Calculated properties

crystal; case; functional; remark; result
O penetration TS at Al₃Sc(111) (Al/Sc-terminated); 1.1 O atoms/nm², between its most stable site on the surface and that up to 2.15 Å deep; rev-vdW-DF2; -; "lower frequency of the two O modes orthogonal to the reaction coordinate in a rigid host 324 cm⁻¹; ν_⊥(O) (higher of two modes perpendicular to the path, fixed host) 544 cm⁻¹"
atomic oxygen occupying a subsurface interstice of aluminum/nickel-terminated NiAl(110); the most weakly bound atom of an adsorbed layer of 10.0 O atoms/nm² (7 per cell), with the others left on the surface, most stable site 2.15 to 4.3 Å deep; rev-vdW-DF2; -; "O vib. freq. (fixed host, min. of 3 modes) 400 cm⁻¹; O vibrational frequency (second highest of three modes, frozen lattice) 410 cm⁻¹; highest of three vibrational eigenfrequencies with only the O atom free to move 462 cm⁻¹"
transition state for diffusion of O into the Si-terminated MnP-type RhSi(011) surface; axes b < a < c, 1.3 O atoms/nm², between its most stable site on the surface and that up to 2.15 Å deep; rev-vdW-DF2; -; "lower frequency of the two O modes orthogonal to the reaction coordinate in a rigid host 387 cm⁻¹; ν_⊥(O) (higher of two modes perpendicular to the path, fixed host) 647 cm⁻¹"
atomic O on the Al-terminated θ-CuAl2(001) surface; 1.4 O atoms/nm², most stable site; rev-vdW-DF2; -; "O vib. freq. (fixed host, min. of 3 modes) 331 cm⁻¹; O vibrational frequency (second highest of three modes, frozen lattice) 424 cm⁻¹; highest of three vibrational eigenfrequencies with only the O atom free to move 464 cm⁻¹"
interstitial O in the subsurface of Si-terminated CoSi₂(111); the most weakly bound atom of an adsorbed layer of 10.1 O atoms/nm² (5 per cell), with the others left on the surface, most stable site 2.58 to 5.16 Å deep; rev-vdW-DF2; "the layer reconstructs the surface, and other reconstructions may be lower; metastable, as a structure with a displaced host atom lies lower"; "O vib. freq. (fixed host, min. of 3 modes) 275 cm⁻¹; O vibrational frequency (second highest of three modes, frozen lattice) 618 cm⁻¹; highest of three vibrational eigenfrequencies with only the O atom free to move 705 cm⁻¹"
O penetration TS at IrAl(110) (Al/Ir-terminated); the most weakly bound atom of an adsorbed layer of 9.8 O atoms/nm² (5 per cell), with the others left on the surface, between its most stable site up to 2.15 Å deep and that 2.15 to 4.3 Å deep; rev-vdW-DF2; the saddle leads to a state with a displaced host atom; "lower frequency of the two O modes orthogonal to the reaction coordinate in a rigid host 542 cm⁻¹; ν_⊥(O) (higher of two modes perpendicular to the path, fixed host) 810 cm⁻¹"
interstitial O in the subsurface of Al-terminated Al₃Ta(110); 1.4 O atoms/nm², most stable site 2.15 to 4.3 Å deep; rev-vdW-DF2; -; "O vib. freq. (fixed host, min. of 3 modes) 227 cm⁻¹; O vibrational frequency (second highest of three modes, frozen lattice) 262 cm⁻¹; highest of three vibrational eigenfrequencies with only the O atom free to move 470 cm⁻¹"
atomic O on the Pd(100) surface; 1.6 O atoms/nm², most stable site; rev-vdW-DF2; -; "O vib. freq. (fixed host, min. of 3 modes) 229 cm⁻¹; O vibrational frequency (second highest of three modes, frozen lattice) 233 cm⁻¹; highest of three vibrational eigenfrequencies with only the O atom free to move 318 cm⁻¹"
the transition state for diffusion of O into the Si-terminated Mo3Si(110) surface; the most weakly bound atom of an adsorbed layer of 4.4 O atoms/nm² (3 per cell), with the others left on the surface, between its most stable site on the surface and that up to 2.15 Å deep; rev-vdW-DF2; the saddle leads to a state with a displaced host atom; "lower frequency of the two O modes orthogonal to the reaction coordinate in a rigid host 298 cm⁻¹; ν_⊥(O) (higher of two modes perpendicular to the path, fixed host) 628 cm⁻¹"
added oxygen atom in amorphous Ti₄₂Si₈N₅₀; in one cell, at the most stable site, with nearby atoms Ti 1.97, Ti 2.01, Ti 2.14, Ti 2.20 Å away; r2SCAN; a learned potential made the glass; "ω_min of the three O vibrational modes in the frozen-host approximation 323 cm⁻¹; second-highest of the three vibrational frequencies of O in the frozen host 435 cm⁻¹; vibration frequency of the stiffest of the three oxygen modes in a static host 486 cm⁻¹"